DFT results

Crystal  Space group  Case  Functional  Remark  Result
α-quartz silica  -  Hf_Si–S_O pair, q = 0  DFT (r2SCAN)  such values missed their lab check  initial-state Si 2p binding-energy shift from the perfect crystal (one atom 3.5 Å from the defect's centre) -0.22 eV; initial-state O 1s binding-energy shift from the perfect crystal (one atom 3.5 Å from the defect's centre) -0.01 eV; initial-state O 1s binding-energy shift from the perfect crystal (one atom 3.8 Å from the defect's centre, the lower in value of 2 sorts there) -0.15 eV; initial-state O 1s binding-energy shift from the perfect crystal (one atom 3.8 Å from the defect's centre, the higher in value of 2 sorts there) -0.04 eV; initial-state Si 2p binding-energy shift from the perfect crystal (one atom 3.8 Å from the defect's centre) -0.01 eV; initial-state Si 2p binding-energy shift from the perfect crystal (one atom 3.9 Å from the defect's centre) -0.16 eV
zinc-blende SiGe  F-43m  Cu on Si's site, an ordered alloy, charge -1  DFT (r2SCAN)  such values missed their lab check; the ground state's spin is unsure; one k-point can split like atoms by about 0.3 eV; the frozen core may make Si's shifts 10 to 20% too large  initial-state Si 2p binding-energy shift from the perfect crystal (mean over 2 atoms 3.8 Å from the defect's centre) -0.24 eV; initial-state Si 2p binding-energy shift from the perfect crystal (one atom 3.9 Å from the defect's centre, the 3rd highest in value of 3 sorts there) -0.44 eV; initial-state Si 2p binding-energy shift from the perfect crystal (mean over 4 atoms 3.9 Å from the defect's centre, the 2nd highest in value of 3 sorts there) -0.37 eV; initial-state Si 2p binding-energy shift from the perfect crystal (mean over 2 atoms 3.9 Å from the defect's centre, the highest in value of 3 sorts there) -0.22 eV; initial-state Si 2p binding-energy shift from the perfect crystal (mean over 2 atoms 4.0 Å from the defect's centre) -0.43 eV
4H-silicon carbide  -  Ni_i center, 4H, q = 0  DFT (r2SCAN)  such values missed their lab check; the frozen core may make Si's shifts 10 to 20% too large  initial-state Si 2p binding-energy shift from the perfect crystal (mean over 2 atoms 2.2 Å from the defect's centre) 0.17 eV; initial-state Si 2p binding-energy shift from the perfect crystal (mean over 4 atoms 2.3 Å from the defect's centre) 0.17 eV